| formula | case | functional | remark | result |
|---|---|---|---|---|
| Br atom transfer from adsorbed SiBr3Cl to the Si-terminated (112) surface of tetragonal WSi2, leaving SiBr2Cl* | - | optB88-vdW//rev-vdW-DF2 | the same calculation in rev-vdW-DF2 missed its lab check | activation energy from the adsorbed reactant 0.34 eV; saddle-point energy with respect to the gaseous reactant -0.29 eV |
| OH-terminated α-cristobalite SiO2(101) with 4.9 single Si-OH groups per nm² | band of the antisymmetric N-C stretch of CH3 bonded to N (mixed with the rock of CH3 bonded to N; skeletal bend at Si bonded to C, two N and O; the lower in wavenumber of 2 such; one mode per cell) at the reacting site after the step O-H* + SiMe2(NMe2)2 → O-SiMe(NMe2)2* + CH4, in-plane cell area of 1.6 nm² | r²SCAN+rVV10 | the product may have lower forms | bond length averaged over the stretching bonds 1.467 Å; longitudinal Cartesian force constant between the bonded atoms 19.0 eV/Å²; relative contribution of the named vibration to the band 38 % |
| gas-phase dissociative electron attachment e⁻ + Ga(SiMe3)Cl2 → GaCl2 + SiMe3⁻ | - | B2GP-PLYP-D3(BJ)//ωB97X-D3(BJ) | not checked against measurements | minimum energy thermochemically required for the reaction at 0 K 2.40 eV |
| Ir(110) substrate with a pseudomorphic Ta coating | - | RPBE | the same calculation in r2SCAN+rVV10 missed its lab check on wetting | formation energy per atom of monolayer 1 relative to the unstrained bulk metal (negative = wetting) -0.85 eV; ΔE per atom for adding monolayer 2 from unstrained bulk metal 0.39 eV; ΔE per atom for adding monolayer 3 from unstrained bulk metal 0.10 eV; change in surface energy on adding the first monolayer, relative to the bulk metal -1.27 J/m^2; mean adatom binding energy in the first ML, gas-phase atom reference (positive = bound) 8.32 eV; ΔE_bury per atom (first ML beneath one substrate layer) -0.75 eV |
| an isolated pair of neutral Y and In atoms | lowest electronic state found, relative to the separate atoms | scalar-relativistic Hartree-Fock | not checked against measurements | interaction energy at a separation of 0.3 Å 11237.2 eV; interaction energy at a separation of 0.35 Å 7719.2 eV; interaction energy at a separation of 0.4 Å 5366.0 eV; interaction energy at a separation of 0.45 Å 3800.8 eV; interaction energy at a separation of 0.5 Å 2784.4 eV; interaction energy at a separation of 0.6 Å 1606.7 eV |
| aqueous half-reaction [Sn(C2O4)(OH)2(H2O)2] + 2 e⁻ ⇌ [Sn(C2O4)(OH)2]²⁻ + 2 H2O | ligand, in any protonation state: oxalate | PBE0-D3(BJ)/SMD//B3LYP-D4 with no outer waters and a literature proton hydration energy | the same calculation in ωB97M-V/SMD missed its lab check; the method's mean absolute error on like measurements is 0.38 V | standard potential E° vs. SHE -0.13 V |
| SiH2CH3* → CH3* + SiH2* on Ni-terminated δ-Ni2Si(100) (lattice parameters b < a < c) | - | RPBE//rev-vdW-DF2 | - | activation energy from the adsorbed reactant 1.11 eV |
| Nb(CH3)_ads + H_ads -> Nb_ads + CH4_ads on NbSi2(10-12) (Si-terminated) | - | harmonic transition-state theory on rev-vdW-DF2 | this method missed its lab check on barriers; the surface itself rearranges; the saddle is only one stage's, and another may be higher; DFT didn't follow the whole path | log10 of the forward rate constant in s⁻¹ at 200 °C, per site at unit coverages 3.4; log10 of the forward rate constant in s⁻¹ at 300 °C, per site at unit coverages 4.9; log10 of the forward rate constant in s⁻¹ at 400 °C, per site at unit coverages 6.0; log10(k_rev/s⁻¹) at 300 °C, per site at unit coverages 7.1 |